formula & symmetry & case & theory & remark & result \\
\hline
Si dangling bond with three Si back-bonds near the SiO$_{2}$/Si$_{0.75}$Ge$_{0.25}$(001) interface, the Si$_{0.75}$Ge$_{0.25}$ strained to Si & - & 0.8 Å into the Si0.75Ge0.25 from interface 2, total charge 0, reaction: Si-F + H2O → Si-OH + HF & HSE06 & one path at one site in one model; may include a change elsewhere in the stack; not checked against measurements & energy barrier from the initial state to the transition state 0.69 eV; reverse barrier 0.39 eV; energy of reaction (final minus initial state) 0.30 eV \\
boron monoarsenide & F-43m & APB on (110), laterally shifted from the ideal geometry, n = 2×10²⁰ cm⁻³ & PBEsol on r²SCAN geometries & not checked against measurements & fault energy per unit area 260 mJ/m² \\
hcp Ru & P63/mmc & vacancy of Ru & PBEsol & this method missed its lab check & change in defect formation energy at -1.5% volumetric strain under hydrostatic deformation -145 meV; change in defect formation energy at +1.5% volumetric strain under hydrostatic deformation 126 meV; ΔE$_{f}$ at -2% biaxial strain in the (001) plane -335 meV; ΔE$_{f}$ at +2% biaxial strain in the (001) plane 176 meV; change in defect formation energy at -1% strain under uniaxial stress along [100] -57 meV; change in defect formation energy at +1% strain under uniaxial stress along [100] 38 meV \\
H-terminated 4H-SiC(0001) (one H per surface Si) & - & surface Si atom (bonded to 3 C, and to O and Ru of the adsorbate; 0.1 Å above the adsorbate-free surface's top heavy atom; one of 2 alike) beside reacted RuO4 (split into ORu (on C and Si) and 3 × OH (with H from the slab, on Si)), at a coverage of 1.02/nm² & r²SCAN on r²SCAN+rVV10 geometries & other products may be lower & Bader charge on Si in the ground state 2.75 e; Bader charge on core-ionised Si, counting the hole's positive charge 1.79 e; range (max − min) of Si 2p3/2 shifts over like atoms in the initial-state approximation 0.09 eV \\
clean (111) facet of Cu & - & reaction HfCp(NMe2)3 → Hf(C5H5)(NMe2)2* + NMe2* (HfCp(NMe2)3 = (cyclopentadienyl)tris(dimethylamido)hafnium) at a full inhibitor layer of butylamine (bound by BuNH2 → C4H10N* + ½ H2; 6.1 per nm²), less one molecule per cell,, at a gas pressure of 10 Pa, in a 1.48 nm² simulation cell & transition-state theory on optB88-vdW//r²SCAN+rVV10 & not checked against measurements; a surface atom is drawn up, over an unknown barrier; from a constrained structure, not a true saddle; its electronic state is in doubt; the final products' energy is unknown; with estimated vibrations & lg(r$_{net}$ / s⁻¹) per site, competing pathways excluded, T = 150 °C -48.4; lg(r$_{net}$ / s⁻¹) per site, competing pathways excluded, T = 250 °C -40.2; lg(r$_{net}$ / s⁻¹) per site, competing pathways excluded, T = 350 °C -34.6 \\
second intermediate in the aqueous cleavage of the Si-O bond of Si(OH)3-OSi(OH)3 (a cluster model of SiO2) by H2O2 (keeping its O-O bond) & - & 3 further explicit waters, etchant at 1 mol/L, associative path; at this point: adduct & ωB97M-V/SMD//B3LYP-D4 & - & Wiberg bond index (WBI) for the Si-O bond to the departing group 0.37; IAO-derived charge of the silicon center 1.88 e; IAO atomic charge on the departing O atom -0.86 e \\
RhCl adsorbed on Rh(111) precovered with 2.0 CN per nm² & - & 1.01 nm² cell & r²SCAN+rVV10//rev-vdW-DF2 & the same calculation in rev-vdW-DF2 missed its lab check on clean surfaces; the slab's lower magnetic state isn't used & formation energy w.r.t. Rh(s) + HCl(g) + H$_{2}$(g) -0.98 eV; change in adsorption energy relative to the clean surface (positive = weaker binding) -1.09 eV \\
amorphous In-Ga oxide (In:Ga = 2:1) & - & In atom (bonded to 6 O; to 5 O without the defect; 3.36 Å from the defect) at an O vacancy (charge 0; the missing O was bonded to 1 In and 2 Ga; nearest metals In at 1.7 Å, Ga at 1.8 Å, Ga at 2.5 Å, Ga at 3.3 Å and In at 3.4 Å) & HSE06 on r²SCAN geometries & such values missed their lab check, which had only other elements; a learned potential made the glass; includes a lasting rearrangement of the glass & ¹¹⁵In nuclear quadrupole coupling constant (C_Q) -252 MHz \\
the reaction CHCHCHCHCO* + O* → CCHCHCHCO* + OH* on Co(0001) & - & - & harmonic transition-state theory on r²SCAN+rVV10//rev-vdW-DF2 & the same calculation in rev-vdW-DF2 missed its lab check on barriers & log10 k$_{fwd}$ (s⁻¹ per site, unit coverages) at 200 °C 3.0; log10 k$_{fwd}$ (s⁻¹ per site, unit coverages) at 300 °C 4.8; log10 k$_{fwd}$ (s⁻¹ per site, unit coverages) at 400 °C 6.1 \\
amorphous 5:1:3 indium-gallium-zinc oxide & - & O atom (of a hydroxyl; neighbours In at 2.18 Å (which has 6 O), In at 2.19 Å (6 O), In at 2.27 Å (5 O); H at 0.984 Å; 0.98 Å from the defect) at interstitial H (charge +1; as a hydroxyl; nearest metals In at 2.3 Å, In at 2.5 Å, In at 2.6 Å, Ga at 2.6 Å and In at 3.2 Å), 1 eV broadening, energies calibrated against the measured ZnO peak & r²SCAN with half a core hole & not checked against measurements; a learned potential made the glass & oxygen K-edge photoabsorption cross section at peak 1 of 2 1.04 Mb; O K-edge XANES peak height (absolute cross section, 2nd of 2 peaks) 1.15 Mb \\
zinc-blende BP & F-43m & C on P's site, charge -1, no free-carrier scattering, 1e20 defects/cm³, 300 K, relaxation-time approximation & PBEsol (partly with r²SCAN force constants) + T-matrix and Boltzmann transport & the same calculation in r2SCAN missed its lab check on dopants that give free carriers; from a small supercell, whose images affect the defect strongly & cut-off frequency below which phonon modes account for 50% of the lattice heat conduction 4.7 THz; MFP below which phonons contribute 50% of the lattice thermal conductivity 770 nm \\
the gas-phase dissociative ionization e⁻ + GaMe2(nBu) → GaMe(nBu)⁺ + CH3 + 2 e⁻ & - & - & ωB97M-V//ωB97X-D3(BJ) & not checked against measurements & thermodynamic energy threshold E$_{thr}$ at 0 K 8.78 eV \\
heavily doped SiGe (F-43m) with 3.12% substitution of Ge by Al ([Al] = 7.3×10²⁰ cm⁻³) & - & long-range-ordered alloy, regularly spaced neutral dopants, constrained to the pristine r2SCAN cell, no SO coupling & HSE06 on r²SCAN geometries & not checked against measurements & rigid-band Fermi energy measured downward from the valence band edge of the dopant-free host at matched hole density 0.291 eV; N(E$_{F}$) of the undoped host with rigid bands at the same hole concentration 4e+21 per eV per cm³ \\
isolated neutral Sc–I atom pair & - & lowest state found, V(r)/(Z_1Z_2e²/4πε_0r) & scalar-relativistic r²SCAN & not checked against measurements & screening function at an interatomic distance of 0.6 Å 0.0396; screening function at an interatomic distance of 0.7 Å 0.0274; screening function at an interatomic distance of 0.8 Å 0.0200; screening function at an interatomic distance of 0.9 Å 0.0150; screening function at an interatomic distance of 1 Å 0.0114; screening function at an interatomic distance of 1.1 Å 0.00856 \\
silicon (001) (clean, 2x1 reconstruction) & - & band of the rock of NH2 bonded to Si (one mode per cell) at the reacting site after the step NH3(g) → NH2* + H* (at the two atoms of one dimer (bare Si and bare Si)), 2.4 nm² supercell & r²SCAN+rVV10 & the product may have lower forms & harmonic frequency 812 cm^-1; harmonic band position after H → D exchange 630 cm^-1 \\
a-InGaZnO$_{4}$ (low density, 5.53 g/cc) & - & O atom (bonded to 1 Ga and 3 Zn; 3.12 Å from the defect) at interstitial H (charge -1; as a hydroxyl; nearest metals Zn at 2.4 Å, Zn at 2.5 Å, Zn at 2.7 Å, In at 3.2 Å and Ga at 3.3 Å) & r2SCAN & such values missed their lab check; a learned potential made the glass; it may ionize in a larger cell; metals trap two of the electrons, and in HSE06 such forms are almost never as stable as charge +1; includes a lasting rearrangement of the glass & nuclear quadrupole coupling constant C_Q of ¹⁷O 2.10 MHz; electric-field-gradient (EFG) asymmetry η 0.47 \\
antipolar Pbca ZrO$_{2}$ (210) slab in vacuum (5 cation layers) & - & indices based on a 10.1 × 5.3 × 5.1 Å unit cell, bare surfaces & PBEsol on r²SCAN+rVV10 geometries & not checked against measurements & surface energy γ (mean of both faces) 1.6 J/m2; total energy relative to the bulk m-phase (P21/c) 792.4 meV per cation; parent-crystal ΔE vs. bulk monoclinic (P21/c) 41.0 meV per cation; absolute difference in E$_{vac}$ between the top and bottom surfaces 0.11 eV \\
aqueous cleavage of the Si-N bond of Si(OSi(OH)3)(OH)2-NHSiH3 (a cluster model of nitride with silica on it) by HF & - & 3 extra explicit H2O, [etchant] = 1 M, associative pathway & r²SCAN-D4/SMD//B3LYP-D4 & this method missed its lab check; the change with temperature is unreliable; ωB97M-V's Si-N barriers are far below those from measured etch rates & log10 of the pseudo-first-order Eyring rate constant per bond in s⁻¹ at 80 °C and 1 mol/L etchant 6.9 \\
reaction MoO2Br2* + SiCl3* → MoO2Br* + SiBrCl3* on Si-terminated hexagonal MoSi2(10-11) & - & - & r²SCAN+rVV10//rev-vdW-DF2 & the same calculation in rev-vdW-DF2 missed its lab check; the surface itself rearranges; a lower path, on which other bonds change too, may exist; further bonds break past the saddle & energy barrier measured from the isolated adsorbed reactants 1.06 eV \\
CHCHCHCC adsorbed on the Si-terminated CoSi$_{2}$(111) surface & - & - & r²SCAN+rVV10//rev-vdW-DF2 & the same calculation in rev-vdW-DF2 missed its lab check & ΔE$_{form}$ (ref. CH$_{4}$(g) and H$_{2}$(g)) 7.34 eV \\
gas-phase reaction WBr4 → WBr3 + Br & - & - & a collision-limit estimate on PBE0-D3(BJ) with Lindemann falloff & not checked against measurements & upper bound on the rate constant as log10(k/s⁻¹), 300 °C, 100 Pa N$_{2}$ -12.3 \\
aqueous-phase reaction between SiHF(GeH$_{3}$)$_{2}$ and H$_{2}$O forming SiHF(OH)(GeH$_{3}$) and GeH$_{4}$ & - & in pure water, 1 M undissociated molecules, continuum solvation only & PBE0-D3(BJ)/SMD//B3LYP-D4 & checked against only a few measurements & G(products) − G(reactants) at 25 °C -80.4 kJ mol⁻¹ \\
reaction HCOOH* + F* → HCOO* + HF* on Mo(110) precovered with 10.7 F per nm² & - & 1.12 nm² surface supercell & rev-vdW-DF2 & this method missed its lab check on clean surfaces' barriers; the layer has a lower arrangement that the search missed; the layer rearranges into a higher form than its reference, and a lower one may exist & transition-state destabilization relative to the clean surface, both energies referenced to the gas (positive = less stable) 0.64 eV \\
process GeCl$_{3}$(OCH$_{2}$CF$_{3}$)(g) + e⁻ → GeCl$_{2}$(OCH$_{2}$CF$_{3}$)⁺(g, rearranged) + Cl(g) + 2e⁻ & - & - & r²SCAN-D4//ωB97X-D3(BJ) & not checked against measurements & thermodynamic energy threshold E$_{thr}$ at 0 K 11.72 eV \\